First-principles data

Crystal	Symmetry	Theory	Remark	K0 [GPa]
Ti₂TaCo₃	P4/mmm	EAM (force field)	doubtful: it relaxed to a cell whose proportions differ from the given one's by over 8%	145
CsICl₆	R-3m	PBEsol	-	8